Relaxed structures from a DFT study of these cases:
- interstitial C in CaSi2 (R-3m)
- the rearranged defect that began as C on Ca's site in CaSi2 (R-3m)
- C on Si's site in CaSi2 (R-3m)

They can include metastable forms and reference structures, such as a clean host or a free molecule. Learned potentials proposed many of the starting structures, and made any amorphous part.

A periodic cell (CCa64Si128), relaxed in r2SCAN:
193
Lattice="7.7393 13.4049 0 7.7393 -13.4049 0 0 -8.9366 -20.207" pbc="T T T"
Si 7.739 -17.645 -19.965
Si 3.869 -13.374 -19.805
Si 7.739 -13.378 -19.791
Si 11.609 -13.374 -19.805
Si 1.933 -10.075 -19.798
Si 13.546 -10.075 -19.798
Si 5.801 -10.038 -19.803
Si 9.678 -10.038 -19.803
Si 3.856 -6.695 -19.808
Si 7.739 -6.689 -19.804
Si 11.623 -6.695 -19.808
Si 5.793 -3.353 -19.796
Si 9.686 -3.353 -19.796
Si 7.739 -0.012 -19.805
Si 5.682 -16.587 -19.585
Si 9.797 -16.587 -19.585
Ca 7.739 4.519 -17.855
Ca 5.801 -12.268 -17.767
Ca 9.678 -12.268 -17.767
Ca 3.858 -8.923 -17.788
Ca 7.739 -8.922 -17.778
Ca 11.621 -8.923 -17.788
Ca 5.792 -5.577 -17.779
Ca 9.686 -5.577 -17.779
Ca 1.925 -5.536 -17.789
Ca 13.553 -5.536 -17.789
Ca 7.739 -2.234 -17.775
Ca 5.816 1.134 -17.774
Ca 9.663 1.134 -17.774
Ca 7.739 -15.569 -17.692
Ca 3.95 -2.157 -17.702
Ca 11.529 -2.157 -17.702
Si 1.919 -7.788 -15.659
Si 13.56 -7.788 -15.659
Si 7.739 -17.854 -15.611
Si 5.796 -14.489 -15.593
Si 9.682 -14.489 -15.593
Si 3.866 -11.156 -15.628
Si 7.739 -11.157 -15.621
Si 11.612 -11.156 -15.628
Si 5.802 -7.809 -15.636
Si 9.676 -7.809 -15.636
Si 7.739 -4.462 -15.628
Si 3.874 -4.45 -15.625
Si 11.605 -4.45 -15.625
Si 5.823 -1.092 -15.597
Si 9.656 -1.092 -15.597
Si 7.739 2.265 -15.644
Si 5.801 -12.258 -14.656
Si 9.677 -12.258 -14.656
Si 3.855 -8.916 -14.696
Si 7.739 -8.923 -14.678
Si 11.623 -8.916 -14.696
Si 1.938 -5.567 -14.677
Si 5.804 -5.577 -14.675
Si 9.675 -5.577 -14.675
Si 13.54 -5.567 -14.677
Si 3.878 -2.217 -14.652
Si 7.739 -2.232 -14.658
Si 11.6 -2.217 -14.652
Si 5.814 1.146 -14.67
Si 9.665 1.146 -14.67
Si 7.739 4.492 -14.698
Si 7.739 -15.617 -14.647
Ca 7.739 -17.869 -12.525
Ca 5.801 -14.513 -12.513
Ca 9.677 -14.513 -12.513
Ca 3.863 -11.159 -12.529
Ca 7.739 -11.16 -12.523
Ca 11.615 -11.159 -12.529
Ca 1.931 -7.811 -12.542
Ca 5.8 -7.817 -12.537
Ca 9.678 -7.817 -12.537
Ca 13.547 -7.811 -12.542
Ca 3.873 -4.468 -12.527
Ca 7.739 -4.474 -12.53
Ca 11.606 -4.468 -12.527
Ca 5.81 -1.112 -12.516
Ca 9.669 -1.112 -12.516
Ca 7.739 2.248 -12.531
Si 7.739 -13.408 -10.51
Si 5.801 -10.056 -10.513
Si 9.678 -10.056 -10.513
Si 3.869 -6.707 -10.513
Si 7.739 -6.711 -10.515
Si 11.609 -6.707 -10.513
Si 1.938 -3.357 -10.512
Si 5.808 -3.362 -10.511
Si 9.671 -3.362 -10.511
Si 13.54 -3.357 -10.512
Si 3.876 -0.003 -10.511
Si 7.739 -0.006 -10.508
Si 11.603 -0.003 -10.511
Si 5.807 3.351 -10.512
Si 9.672 3.351 -10.512
Si 7.739 6.7 -10.514
Si 7.739 -15.648 -9.71
Si 5.8 -12.294 -9.71
Si 9.679 -12.294 -9.71
Si 3.868 -8.94 -9.7
Si 7.739 -8.943 -9.706
Si 11.611 -8.94 -9.7
Si 1.936 -5.591 -9.7
Si 5.806 -5.596 -9.698
Si 9.672 -5.596 -9.698
Si 13.543 -5.591 -9.7
Si 3.876 -2.243 -9.706
Si 7.739 -2.247 -9.697
Si 11.603 -2.243 -9.706
Si 5.809 1.114 -9.701
Si 9.67 1.114 -9.701
Si 7.739 4.467 -9.699
Ca 7.739 -11.195 -7.711
Ca 5.807 -7.838 -7.678
Ca 9.671 -7.838 -7.678
Ca 3.875 -4.482 -7.68
Ca 7.739 -4.5 -7.661
Ca 11.604 -4.483 -7.68
Ca 1.942 -1.141 -7.702
Ca 5.812 -1.138 -7.683
Ca 9.666 -1.138 -7.683
Ca 13.537 -1.141 -7.702
Ca 3.878 2.218 -7.695
Ca 7.739 2.226 -7.681
Ca 11.601 2.218 -7.695
Ca 5.805 5.578 -7.678
Ca 9.673 5.578 -7.678
Ca 7.739 8.926 -7.681
Si 7.739 -13.468 -5.597
Si 5.799 -10.096 -5.57
Si 9.68 -10.096 -5.57
Si 3.884 -0.038 -5.557
Si 11.595 -0.038 -5.557
Si 3.873 -6.722 -5.534
Si 7.739 -6.75 -5.506
Si 11.605 -6.722 -5.534
Si 1.942 -3.377 -5.539
Si 5.822 -3.387 -5.525
Si 9.657 -3.387 -5.525
Si 13.536 -3.377 -5.539
Si 7.739 -0.014 -5.533
Si 5.814 3.341 -5.541
Si 9.665 3.341 -5.541
Si 7.739 6.689 -5.527
Si 7.739 -11.251 -4.653
Si 5.793 -7.866 -4.586
Si 9.686 -7.866 -4.586
Si 3.876 -4.489 -4.581
Si 11.602 -4.489 -4.581
Si 1.94 -1.14 -4.606
Si 5.813 -1.148 -4.586
Si 9.665 -1.148 -4.586
Si 13.538 -1.14 -4.606
Si 3.891 2.196 -4.619
Si 7.739 2.224 -4.577
Si 11.588 2.196 -4.619
Si 5.801 5.573 -4.578
Si 9.677 5.573 -4.578
Si 7.739 8.925 -4.581
Si 7.739 -4.53 -4.545
Ca 7.739 -13.452 -2.484
Ca 5.768 -10.159 -2.509
Ca 9.711 -10.159 -2.509
Ca 3.889 -0.023 -2.45
Ca 11.589 -0.023 -2.45
Ca 3.889 -6.708 -2.429
Ca 11.589 -6.708 -2.429
Ca 1.945 -3.363 -2.437
Ca 5.826 -3.384 -2.43
Ca 9.653 -3.384 -2.43
Ca 13.534 -3.363 -2.437
Ca 7.739 0 -2.435
Ca 5.793 3.36 -2.426
Ca 9.686 3.36 -2.426
Ca 7.739 6.702 -2.425
Ca 7.739 -7.086 -2.304
C 7.739 -9.597 -1.336
Si 5.803 -5.557 -0.404
Si 9.676 -5.557 -0.404
Si 3.871 -2.223 -0.418
Si 7.739 -2.215 -0.407
Si 11.608 -2.223 -0.418
Si 1.949 1.066 -0.395
Si 5.802 1.135 -0.413
Si 9.677 1.135 -0.413
Si 13.529 1.066 -0.395
Si 3.816 4.496 -0.378
Si 7.739 4.481 -0.406
Si 11.663 4.496 -0.378
Si 5.795 7.82 -0.404
Si 9.683 7.82 -0.404
Si 7.739 11.159 -0.415
Si 7.739 -11.022 -0.137

A periodic cell (CCa63Si128), relaxed in r2SCAN:
192
Lattice="7.7393 13.4049 0 7.7393 -13.4049 0 0 -8.9366 -20.207" pbc="T T T"
Si 4.096 -13.62 -20.068
Si 7.573 -13.614 -20.054
Si 9.7 -16.774 -19.75
Si 11.584 -13.428 -19.778
Si 1.969 -10.103 -19.826
Si 5.798 -10.102 -19.819
Si 9.636 -10.113 -19.822
Si 13.522 -10.039 -19.803
Si 3.88 -6.729 -19.794
Si 7.731 -6.726 -19.797
Si 11.575 -6.739 -19.756
Si 5.803 -3.358 -19.792
Si 9.638 -3.347 -19.768
Si 7.701 0.005 -19.794
Si 7.775 -20.197 -19.686
Si 5.816 -16.815 -19.695
Ca 9.739 1.048 -17.865
Ca 7.756 -15.687 -17.754
Ca 9.615 -12.355 -17.841
Ca 5.803 -12.343 -17.842
Ca 3.877 -8.97 -17.79
Ca 7.726 -8.972 -17.791
Ca 11.579 -8.973 -17.78
Ca 1.942 -5.606 -17.757
Ca 5.804 -5.596 -17.77
Ca 9.669 -5.592 -17.774
Ca 13.557 -5.638 -17.752
Ca 11.595 -2.261 -17.77
Ca 3.873 -2.24 -17.764
Ca 7.728 -2.228 -17.767
Ca 5.787 1.113 -17.782
Ca 7.757 4.393 -17.766
Si 3.876 -11.2 -15.656
Si 7.732 -11.2 -15.653
Si 7.743 -17.897 -15.611
Si 5.807 -14.535 -15.629
Si 9.664 -14.532 -15.627
Si 11.592 -11.19 -15.643
Si 1.941 -7.839 -15.627
Si 5.804 -7.829 -15.634
Si 9.666 -7.831 -15.634
Si 13.543 -7.848 -15.626
Si 3.873 -4.478 -15.618
Si 7.737 -4.474 -15.624
Si 11.611 -4.488 -15.625
Si 5.802 -1.121 -15.622
Si 9.682 -1.126 -15.634
Si 7.751 2.205 -15.642
Si 7.736 -15.655 -14.665
Si 5.804 -12.303 -14.687
Si 9.665 -12.299 -14.686
Si 3.876 -8.961 -14.691
Si 7.735 -8.959 -14.693
Si 11.599 -8.954 -14.682
Si 1.943 -5.604 -14.666
Si 5.807 -5.595 -14.67
Si 9.67 -5.597 -14.676
Si 13.543 -5.61 -14.667
Si 3.867 -2.238 -14.673
Si 7.741 -2.235 -14.676
Si 11.612 -2.249 -14.674
Si 5.801 1.116 -14.684
Si 9.683 1.105 -14.691
Si 7.745 4.444 -14.681
Ca 7.74 -17.879 -12.525
Ca 5.804 -14.52 -12.532
Ca 9.668 -14.515 -12.527
Ca 3.876 -11.17 -12.542
Ca 7.735 -11.17 -12.541
Ca 11.602 -11.167 -12.538
Ca 1.943 -7.823 -12.534
Ca 5.806 -7.822 -12.538
Ca 9.669 -7.819 -12.539
Ca 13.545 -7.83 -12.535
Ca 3.871 -4.461 -12.525
Ca 7.743 -4.459 -12.53
Ca 11.609 -4.471 -12.531
Ca 5.806 -1.1 -12.527
Ca 9.683 -1.107 -12.534
Ca 7.75 2.238 -12.537
Si 7.733 -13.385 -10.503
Si 5.807 -10.038 -10.51
Si 9.668 -10.037 -10.513
Si 3.874 -6.686 -10.512
Si 7.738 -6.685 -10.517
Si 11.613 -6.699 -10.521
Si 1.931 -3.336 -10.509
Si 5.807 -3.323 -10.512
Si 9.68 -3.33 -10.516
Si 13.546 -3.34 -10.511
Si 3.862 0.023 -10.507
Si 7.753 0.028 -10.508
Si 11.619 0.022 -10.503
Si 5.808 3.355 -10.514
Si 9.69 3.371 -10.506
Si 7.741 6.704 -10.514
Si 7.736 -15.62 -9.693
Si 5.807 -12.26 -9.671
Si 9.663 -12.263 -9.686
Si 3.886 -8.911 -9.68
Si 7.735 -8.914 -9.691
Si 11.611 -8.931 -9.7
Si 1.931 -5.574 -9.703
Si 5.807 -5.558 -9.703
Si 9.682 -5.57 -9.717
Si 13.546 -5.579 -9.705
Si 3.864 -2.211 -9.699
Si 7.748 -2.204 -9.701
Si 11.616 -2.214 -9.696
Si 5.806 1.128 -9.691
Si 9.691 1.145 -9.68
Si 7.743 4.472 -9.694
Ca 9.683 -7.794 -7.679
Ca 3.852 -4.436 -7.686
Ca 7.76 -4.424 -7.698
Ca 11.616 -4.447 -7.685
Ca 1.921 -1.077 -7.666
Ca 5.8 -1.102 -7.665
Ca 9.696 -1.071 -7.666
Ca 13.545 -1.085 -7.657
Ca 3.865 2.245 -7.659
Ca 7.742 2.242 -7.657
Ca 5.805 5.596 -7.676
Ca 9.674 5.601 -7.673
Ca 7.732 8.957 -7.678
Ca 7.727 -11.109 -7.628
Ca 5.835 -7.734 -7.626
Ca 11.64 2.303 -7.618
Si 7.855 -6.586 -5.578
Si 5.798 -3.343 -5.564
Si 9.707 -3.281 -5.567
Si 7.721 -13.334 -5.503
Si 9.679 -10.023 -5.527
Si 11.615 -6.688 -5.549
Si 3.827 -6.648 -5.54
Si 1.897 -3.293 -5.548
Si 13.542 -3.324 -5.527
Si 3.871 0.017 -5.512
Si 7.737 0.004 -5.513
Si 11.634 0.082 -5.499
Si 5.802 3.361 -5.514
Si 9.674 3.352 -5.511
Si 7.721 6.723 -5.536
Si 5.823 -9.853 -5.39
Si 9.684 -7.79 -4.578
Si 11.606 -4.45 -4.6
Si 3.816 -4.414 -4.617
Si 7.783 -4.392 -4.622
Si 1.912 -1.072 -4.573
Si 5.798 -1.137 -4.571
Si 9.705 -1.074 -4.574
Si 13.545 -1.086 -4.566
Si 7.735 2.236 -4.561
Si 3.857 2.251 -4.561
Si 5.796 5.604 -4.581
Si 9.636 5.586 -4.601
Si 7.735 8.957 -4.58
Si 7.731 -11.09 -4.54
Si 5.903 -7.44 -4.493
Si 11.647 2.323 -4.52
C 5.961 -7.089 -2.727
Ca 3.603 -6.657 -2.467
Ca 5.816 -3.561 -2.472
Ca 7.723 -13.346 -2.418
Ca 9.627 -9.964 -2.402
Ca 5.871 -9.662 -2.362
Ca 11.539 -6.709 -2.445
Ca 9.636 -3.422 -2.449
Ca 1.927 -3.335 -2.428
Ca 13.528 -3.345 -2.437
Ca 7.733 -0.06 -2.42
Ca 3.872 -0.045 -2.412
Ca 11.627 0.037 -2.412
Ca 5.793 3.341 -2.424
Ca 9.679 3.342 -2.401
Ca 7.702 6.713 -2.413
Si 6.21 -6.305 -1.176
Si 9.664 -5.631 -0.433
Si 3.892 -2.345 -0.417
Si 7.707 -2.338 -0.423
Si 11.595 -2.259 -0.411
Si 1.946 1.088 -0.393
Si 5.806 1.08 -0.413
Si 9.658 1.078 -0.395
Si 13.546 1.157 -0.393
Si 3.874 4.45 -0.387
Si 7.732 4.453 -0.4
Si 5.772 7.813 -0.405
Si 7.724 11.178 -0.406
Si 11.581 4.444 -0.32
Si 9.655 7.847 -0.338
Si 7.772 -9.025 -0.235

A periodic cell (CCa64Si127), relaxed in r2SCAN:
192
Lattice="7.7393 13.4049 0 7.7393 -13.4049 0 0 -8.9366 -20.207" pbc="T T T"
Si 7.739 -19.669 -19.951
Si 6.184 -16.975 -19.951
Si 9.295 -16.975 -19.951
Si 3.911 -13.447 -19.824
Si 7.739 -13.42 -19.813
Si 11.568 -13.447 -19.824
Si 5.801 -10.056 -19.805
Si 9.678 -10.056 -19.805
Si 1.919 -9.997 -19.824
Si 13.559 -9.997 -19.824
Si 3.856 -6.695 -19.813
Si 7.739 -6.698 -19.805
Si 11.622 -6.695 -19.813
Si 5.748 -3.366 -19.824
Si 9.731 -3.366 -19.824
Si 7.739 0 -19.805
Ca 5.805 -12.295 -17.792
Ca 9.674 -12.295 -17.792
Ca 3.863 -8.932 -17.792
Ca 7.739 -8.937 -17.785
Ca 11.615 -8.932 -17.792
Ca 5.798 -5.582 -17.792
Ca 9.681 -5.582 -17.792
Ca 3.779 -2.286 -17.848
Ca 7.739 -2.251 -17.821
Ca 11.699 -2.286 -17.848
Ca 5.79 1.125 -17.821
Ca 9.689 1.125 -17.821
Ca 7.739 4.572 -17.848
Ca 7.739 -15.608 -17.74
Ca 1.962 -5.601 -17.74
Ca 13.517 -5.601 -17.74
Si 5.794 -1.123 -15.677
Si 9.685 -1.123 -15.677
Si 7.739 2.246 -15.677
Si 7.739 -17.873 -15.604
Si 5.803 -14.528 -15.629
Si 9.676 -14.528 -15.629
Si 3.868 -11.172 -15.648
Si 7.739 -11.173 -15.64
Si 11.611 -11.172 -15.648
Si 1.929 -7.818 -15.629
Si 5.803 -7.819 -15.64
Si 9.676 -7.819 -15.64
Si 13.55 -7.818 -15.629
Si 3.865 -4.464 -15.629
Si 7.739 -4.466 -15.648
Si 11.614 -4.464 -15.629
Si 7.739 -15.637 -14.659
Si 5.801 -12.288 -14.69
Si 9.677 -12.288 -14.69
Si 3.868 -8.939 -14.69
Si 7.739 -8.937 -14.687
Si 11.611 -8.939 -14.69
Si 1.936 -5.586 -14.659
Si 5.806 -5.582 -14.69
Si 9.673 -5.582 -14.69
Si 13.542 -5.586 -14.659
Si 3.875 -2.231 -14.69
Si 7.739 -2.227 -14.714
Si 11.604 -2.231 -14.69
Si 5.811 1.113 -14.714
Si 9.668 1.113 -14.714
Si 7.739 4.462 -14.69
Ca 5.809 -1.115 -12.555
Ca 9.67 -1.115 -12.555
Ca 7.739 2.229 -12.555
Ca 7.739 -17.873 -12.512
Ca 5.8 -14.521 -12.529
Ca 9.679 -14.521 -12.529
Ca 3.864 -11.174 -12.544
Ca 7.739 -11.174 -12.538
Ca 11.615 -11.174 -12.544
Ca 1.934 -7.825 -12.529
Ca 5.802 -7.818 -12.538
Ca 9.677 -7.818 -12.538
Ca 13.545 -7.825 -12.529
Ca 3.873 -4.465 -12.529
Ca 7.739 -4.462 -12.544
Ca 11.605 -4.465 -12.529
Si 7.739 -13.404 -10.505
Si 5.802 -10.055 -10.514
Si 9.676 -10.055 -10.514
Si 3.871 -6.703 -10.505
Si 7.739 -6.7 -10.514
Si 11.608 -6.703 -10.505
Si 1.938 -3.349 -10.499
Si 5.808 -3.346 -10.51
Si 9.671 -3.346 -10.51
Si 13.541 -3.349 -10.499
Si 3.876 0 -10.51
Si 7.739 0 -10.514
Si 11.603 0 -10.51
Si 5.807 3.346 -10.51
Si 9.671 3.346 -10.51
Si 7.739 6.699 -10.499
Si 7.739 -15.637 -9.687
Si 5.801 -12.288 -9.694
Si 9.678 -12.288 -9.694
Si 3.868 -8.94 -9.694
Si 7.739 -8.937 -9.702
Si 11.611 -8.94 -9.694
Si 1.936 -5.586 -9.687
Si 5.806 -5.582 -9.694
Si 9.672 -5.582 -9.694
Si 13.542 -5.586 -9.687
Si 3.874 -2.231 -9.687
Si 7.739 -2.23 -9.686
Si 11.604 -2.231 -9.687
Si 5.808 1.115 -9.686
Si 9.671 1.115 -9.686
Si 7.739 4.463 -9.687
Ca 7.739 -11.17 -7.672
Ca 5.805 -7.82 -7.672
Ca 9.674 -7.82 -7.672
Ca 3.873 -4.467 -7.661
Ca 7.739 -4.466 -7.657
Ca 11.606 -4.467 -7.661
Ca 1.938 -1.115 -7.661
Ca 13.541 -1.115 -7.661
Ca 3.872 2.233 -7.657
Ca 11.607 2.233 -7.657
Ca 5.804 5.582 -7.661
Ca 9.675 5.582 -7.661
Ca 7.739 8.937 -7.662
Ca 5.806 -1.116 -7.648
Ca 9.673 -1.116 -7.648
Ca 7.739 2.232 -7.648
Si 7.739 -13.404 -5.516
Si 5.804 -10.054 -5.522
Si 9.675 -10.054 -5.522
Si 3.87 -6.703 -5.516
Si 7.739 -6.702 -5.522
Si 11.608 -6.703 -5.516
Si 1.936 -3.35 -5.513
Si 5.809 -3.352 -5.501
Si 9.67 -3.352 -5.501
Si 13.542 -3.35 -5.513
Si 3.871 0.004 -5.501
Si 7.739 0 -5.493
Si 11.607 0.004 -5.501
Si 5.801 3.348 -5.501
Si 9.677 3.348 -5.501
Si 7.739 6.701 -5.513
Si 7.739 -11.167 -4.576
Si 5.808 -7.822 -4.576
Si 9.671 -7.822 -4.576
Si 3.872 -4.47 -4.56
Si 11.607 -4.47 -4.56
Si 1.934 -1.114 -4.56
Si 13.544 -1.114 -4.56
Si 5.802 5.584 -4.56
Si 9.677 5.584 -4.56
Si 7.739 8.937 -4.563
Si 7.739 -4.482 -4.547
Si 5.8 -1.12 -4.541
Si 9.678 -1.12 -4.541
Si 3.857 2.241 -4.547
Si 7.739 2.239 -4.541
Si 11.621 2.241 -4.547
Ca 7.739 -13.39 -2.409
Ca 5.907 -9.994 -2.384
Ca 9.571 -9.994 -2.384
Ca 7.739 -6.821 -2.384
Ca 3.882 -6.71 -2.409
Ca 11.596 -6.71 -2.409
Ca 5.809 -3.391 -2.387
Ca 9.67 -3.391 -2.387
Ca 1.937 -3.35 -2.417
Ca 13.541 -3.35 -2.417
Ca 3.837 0.024 -2.387
Ca 7.739 0 -2.403
Ca 11.642 0.024 -2.387
Ca 5.768 3.368 -2.387
Ca 9.711 3.368 -2.387
Ca 7.739 6.699 -2.417
C 7.739 -8.937 -0.652
Si 5.854 -5.697 -0.381
Si 9.625 -5.697 -0.381
Si 3.861 -2.239 -0.394
Si 7.739 -2.242 -0.395
Si 11.618 -2.239 -0.394
Si 5.797 1.121 -0.395
Si 9.681 1.121 -0.395
Si 1.863 1.215 -0.381
Si 13.615 1.215 -0.381
Si 3.749 4.481 -0.381
Si 7.739 4.478 -0.394
Si 11.73 4.481 -0.381
Si 5.794 7.813 -0.399
Si 9.685 7.813 -0.399
Si 7.739 11.183 -0.399

A periodic cell (CCa64Si127), relaxed in r2SCAN:
192
Lattice="7.7393 13.4049 0 7.7393 -13.4049 0 0 -8.9366 -20.207" pbc="T T T"
Si 7.739 -20.107 -19.802
Si 5.807 -16.758 -19.807
Si 9.672 -16.758 -19.807
Si 3.869 -13.406 -19.802
Si 7.739 -13.406 -19.802
Si 11.61 -13.406 -19.802
Si 1.934 -10.05 -19.807
Si 5.803 -10.053 -19.802
Si 9.675 -10.053 -19.802
Si 13.544 -10.05 -19.807
Si 3.866 -6.704 -19.807
Si 7.739 -6.701 -19.802
Si 11.612 -6.704 -19.807
Si 5.8 -3.354 -19.816
Si 9.679 -3.354 -19.816
Si 7.739 0.006 -19.816
Ca 7.739 -15.639 -17.78
Ca 5.804 -12.288 -17.781
Ca 9.675 -12.288 -17.781
Ca 3.87 -8.937 -17.78
Ca 7.739 -8.936 -17.781
Ca 11.609 -8.937 -17.78
Ca 1.935 -5.585 -17.782
Ca 5.803 -5.585 -17.784
Ca 9.676 -5.585 -17.784
Ca 13.544 -5.585 -17.782
Ca 3.869 -2.236 -17.784
Ca 7.739 -2.234 -17.793
Ca 11.609 -2.236 -17.784
Ca 5.806 1.118 -17.784
Ca 9.673 1.118 -17.784
Ca 7.739 4.468 -17.782
Si 7.739 -17.874 -15.632
Si 5.804 -14.523 -15.634
Si 9.675 -14.523 -15.634
Si 3.868 -11.171 -15.634
Si 7.739 -11.171 -15.635
Si 11.61 -11.171 -15.634
Si 1.934 -7.819 -15.632
Si 5.804 -7.818 -15.634
Si 9.675 -7.818 -15.634
Si 13.544 -7.819 -15.632
Si 3.869 -4.468 -15.633
Si 7.739 -4.468 -15.636
Si 11.609 -4.468 -15.633
Si 5.805 -1.117 -15.636
Si 9.674 -1.117 -15.636
Si 7.739 2.234 -15.633
Si 7.739 -15.639 -14.679
Si 5.804 -12.288 -14.682
Si 9.675 -12.288 -14.682
Si 3.869 -8.936 -14.679
Si 7.739 -8.936 -14.682
Si 11.609 -8.936 -14.679
Si 1.935 -5.585 -14.679
Si 5.805 -5.584 -14.681
Si 9.674 -5.584 -14.681
Si 13.544 -5.585 -14.679
Si 3.871 -2.235 -14.681
Si 7.739 -2.234 -14.684
Si 11.607 -2.235 -14.681
Si 5.806 1.116 -14.681
Si 9.673 1.116 -14.681
Si 7.739 4.468 -14.679
Ca 7.739 -17.873 -12.529
Ca 5.801 -14.523 -12.534
Ca 9.678 -14.523 -12.534
Ca 3.867 -11.173 -12.534
Ca 7.739 -11.171 -12.539
Ca 11.612 -11.173 -12.534
Ca 1.935 -7.819 -12.529
Ca 5.805 -7.816 -12.534
Ca 9.673 -7.816 -12.534
Ca 13.544 -7.819 -12.529
Ca 3.869 -4.469 -12.527
Ca 7.739 -4.461 -12.531
Ca 11.609 -4.469 -12.527
Ca 5.811 -1.121 -12.531
Ca 9.668 -1.121 -12.531
Ca 7.739 2.235 -12.527
Si 7.739 -13.408 -10.52
Si 5.802 -10.052 -10.52
Si 9.677 -10.052 -10.52
Si 3.87 -6.706 -10.502
Si 7.739 -6.691 -10.517
Si 11.609 -6.706 -10.502
Si 5.801 -3.353 -10.496
Si 9.678 -3.353 -10.496
Si 1.932 -3.349 -10.502
Si 13.546 -3.349 -10.502
Si 3.879 -0.006 -10.517
Si 7.739 0.004 -10.496
Si 11.599 -0.006 -10.517
Si 5.801 3.353 -10.502
Si 9.677 3.353 -10.502
Si 7.739 6.702 -10.503
Si 7.739 -15.632 -9.685
Si 5.797 -12.292 -9.729
Si 9.682 -12.292 -9.729
Si 3.876 -8.94 -9.685
Si 7.739 -8.927 -9.729
Si 11.603 -8.94 -9.685
Si 1.936 -5.585 -9.689
Si 5.804 -5.592 -9.683
Si 9.675 -5.592 -9.683
Si 13.543 -5.585 -9.689
Si 3.863 -2.231 -9.683
Si 7.739 -2.234 -9.689
Si 11.615 -2.231 -9.683
Si 5.799 1.121 -9.683
Si 9.68 1.121 -9.683
Si 7.739 4.467 -9.689
Ca 7.739 -11.171 -7.754
Ca 5.831 -7.86 -7.655
Ca 9.648 -7.86 -7.655
Ca 3.869 -4.469 -7.664
Ca 7.739 -4.473 -7.667
Ca 11.61 -4.469 -7.664
Ca 1.913 -1.074 -7.655
Ca 5.8 -1.115 -7.667
Ca 9.679 -1.115 -7.667
Ca 13.566 -1.074 -7.655
Ca 3.821 2.231 -7.655
Ca 7.739 2.235 -7.664
Ca 11.657 2.231 -7.655
Ca 5.798 5.582 -7.672
Ca 9.68 5.582 -7.672
Ca 7.739 8.944 -7.672
Si 7.739 -13.087 -5.473
Si 6.08 -10.213 -5.473
Si 9.399 -10.213 -5.473
Si 3.893 -6.743 -5.522
Si 7.739 -6.698 -5.515
Si 11.585 -6.743 -5.522
Si 1.911 -3.31 -5.522
Si 5.807 -3.349 -5.522
Si 9.671 -3.349 -5.522
Si 13.567 -3.31 -5.522
Si 3.873 -0.002 -5.515
Si 7.739 -0.003 -5.522
Si 11.605 -0.002 -5.515
Si 5.757 3.351 -5.522
Si 9.721 3.351 -5.522
Si 7.739 6.702 -5.531
C 7.739 -11.171 -4.883
Si 5.86 -7.892 -4.569
Si 9.618 -7.892 -4.569
Si 3.872 -4.467 -4.574
Si 7.739 -4.466 -4.566
Si 11.606 -4.467 -4.574
Si 5.807 -1.118 -4.566
Si 9.672 -1.118 -4.566
Si 1.9 -1.032 -4.569
Si 13.579 -1.032 -4.569
Si 3.779 2.222 -4.569
Si 7.739 2.231 -4.574
Si 11.7 2.222 -4.569
Si 5.8 5.583 -4.574
Si 9.679 5.583 -4.574
Si 7.739 8.942 -4.574
Ca 7.739 -13.361 -2.444
Ca 5.843 -10.076 -2.444
Ca 9.636 -10.076 -2.444
Ca 3.882 -6.713 -2.433
Ca 7.739 -6.699 -2.424
Ca 11.597 -6.713 -2.433
Ca 5.805 -3.351 -2.423
Ca 9.674 -3.351 -2.423
Ca 1.931 -3.336 -2.433
Ca 13.547 -3.336 -2.433
Ca 3.873 -0.002 -2.424
Ca 7.739 0 -2.423
Ca 11.606 -0.002 -2.424
Ca 5.789 3.346 -2.433
Ca 9.689 3.346 -2.433
Ca 7.739 6.702 -2.432
Si 7.739 -8.941 -0.413
Si 5.803 -5.586 -0.406
Si 9.675 -5.586 -0.406
Si 3.869 -2.235 -0.406
Si 7.739 -2.234 -0.403
Si 11.61 -2.235 -0.406
Si 1.931 1.119 -0.413
Si 5.805 1.118 -0.406
Si 9.674 1.118 -0.406
Si 13.548 1.119 -0.413
Si 3.859 4.462 -0.419
Si 7.739 4.466 -0.417
Si 11.619 4.462 -0.419
Si 5.802 7.821 -0.417
Si 9.676 7.821 -0.417
Si 7.739 11.183 -0.419
